Task: estimate the r2SCAN+D3(BJ) result for a two-dimensional structure of TaSn₃SSe₇ in Pm, no. 6 (1 ML).
Answer: mean density of states in a window of roughly ±0.2 eV centred on E_F 0.148 states/eV per atom

Task: estimate the GGA-PBEsol result for a neutral hydrogen monovacancy (V_H) in a sheet of LiH₂N (48-atom simulation cell) (remark: doubtful: the result may have an error that comes from the set-up or the analysis).
Answer: largest single-site spin moment (m_max) 0.268 μ_B

Q: What does LDA give for a calcium atom occupying a copper lattice site (Ca_Cu) in copper zinc silicon sulfide (Cu₂ZnSiS₄) in Pmn2₁, no. 31 (sublattice concentration 1/8) (remark: doubtful: it includes the strain energy of another functional's geometry)?
A: The substitution energy E_sub is -0.65 eV.

Task: estimate the GGA-PBEsol result for AuInSn in F4̄3m, no. 216.
Answer: bulk modulus B_0 75 GPa

Q: What does PET-OMat-S (machine-learned potential) give for V substituting for Ru in B2 RuAl in Pm-3m (1 in 16)?
A: The substitution energy E_sub is 0.57 eV.

Task: estimate the MS-B86bl result for a (100) slab of sodium nickel oxide (NaNiO₂) in Pmmn, no. 59 (8.4-Å-thick slab).
Answer: computed E_gap 0.00 eV

Q: What does HSE give for a (100) slab of KLiZnTe₂ in I4̄m2, no. 119 (4.3-Å-thick slab)?
A: The VBM depth below vacuum is 5.12 eV.

Q: What does HSE give for a bismuth atom occupying a germanium lattice site (Bi_Ge) in Ag₂CdGeS₄ in Pmn2₁, no. 31 (sublattice concentration 1/4)?
A: The lattice constant a is 7.955 Å, the lattice constant b is 7.184 Å, the cell length c is 6.715 Å, the ⟨d_NN⟩ (dopant site, 4-fold coordination) is 2.578 Å and the lattice volume change on a per-atom basis is 3.034 %.

Task: estimate the HSE12 result for a neutral indium monovacancy (V_In) (next to 2 Hg and 4 Te) in In₄HgTe₃ in P2/c, no. 13 (32-atom simulation cell).
Answer: mean density of states in a window of roughly ±0.4 eV centred on E_F 0.295 states/eV per atom

Q: What does r2SCAN+rVV10 give for LiMgCl₂Br in P2₁/m, no. 11?
A: The computed E_gap is 5.81 eV.

Q: What does MS-B86bl give for tungsten diarsenide (WAs₂) in Cmc2₁, no. 36 (remark: doubtful: it includes the strain energy of another functional's geometry)?
A: The ΔE_f is -0.02 eV atom⁻¹.

Q: What does PET-OMat-S (machine-learned potential) give for an indium atom occupying a silicon lattice site (In_Si) in magnesium metasilicate ilmenite (sublattice concentration 1/8)?
A: The substitution energy E_sub is 5.59 eV.

Task: estimate the LDA result for VAu3 in P4/nmm.
Answer: mean density of states in a window of roughly ±0.2 eV centred on E_F 0.737 states/eV per atom

Q: What does SevenNet-l3i5 (machine-learned potential) give for a silicon atom occupying a sulfur lattice site (Si_S) in gallium(II) sulfide (GaS) in R3̄m, no. 166 (sublattice concentration 1/14) (remark: doubtful: it includes the strain energy of another functional's geometry)?
A: The substitution energy E_sub is 3.13 eV.

Q: What does r²SCAN give for Zr₂TiN₂ in C2/m, no. 12?
A: The volume per atom is 13.5 Å^3/atom.

Task: estimate the mTASK result for CdAlSbSe in R3m, no. 160.
Answer: computed max. energy gap near E_F 1.828 eV and computed energy gap between occupied and unoccupied states 1.828 eV

Task: estimate the HISS result for AuAgIn in I4mm, no. 107.
Answer: mean density of states in a window of roughly ±0.2 eV centred on E_F 0.190 states/eV per atom

Q: What does r²SCAN give for a neutral potassium-on-lead antisite defect (K_Pb) in K₂PbHfSe₄ in P2/m, no. 10 (32-atom simulation cell, with respect to the elemental phases)?
A: The E_f is -0.32 eV.

Q: What does r²SCAN give for a germanium atom occupying an aluminum lattice site (Ge_Al) in Cr₅Al in Cmmm, no. 65 (sublattice concentration 1/4) (remark: doubtful)?
A: The total magnetic moment per cell is 11.03 μ_B and the largest single-site spin moment (m_max) is 2.642 μ_B.

Q: What does HSE give for Ba₂Pd₆AuB in R3̄m, no. 166?
A: The mean density of states in a window of roughly ±0.4 eV centred on E_F is 0.199 states/eV per atom.

Q: What does r2SCAN+D3(BJ) give for HfZr3Se8 in R-3m?
A: The hole effective mass m_h* harmonically averaged over directions is 0.281 m0.

Q: What does HSE12s give for HfNb₅Pd₄Al₆ in Amm2, no. 38?
A: The mean density of states in a window of roughly ±0.4 eV centred on E_F is 0.407 states/eV per atom and the E_mix (ref. Hf₃Pd₂Al₃ and Nb₃Pd₂Al₃, both P6̄2m) is 4.889 meV/atom.

Q: What does PET-OMat-S (machine-learned potential) give for a neutral palladium monovacancy (V_Pd) (site 2 of 4) in Ta₂CrPd₉ in P4/mmm, no. 123 (24-atom simulation cell, with respect to the elemental phases)?
A: The E_f is 2.37 eV.

Q: What does r2SCAN+rVV10 give for O substituting for F in RbScHgF6 in P312 (16.7% O)?
A: The total magnetic moment per cell is 1 μ_B and the largest single-site spin moment (m_max) is 0.881 μ_B.